Calculated properties

Calculations on thermal ALD of iridium on Ir(111) with IrH(CO)4 as the precursor, followed by O3 and then H2 (doses: 10 Pa for 2 s then 100 Pa for 10 s then 100 Pa for 10 s, with 5 s purges) with a mean-field microkinetic model on r2SCAN+rVV10//rev-vdW-DF2 (worse than guessing on published processes) (remark: this model missed its lab check; the model has no sink for the precursor's carbon, so any that stays limits growth; saturation is unsure, as dense layers rebuild the surface; self-limited growth) yield a net number of Ir atoms deposited per unit area per cycle at 100 °C of 4.0 atoms/nm².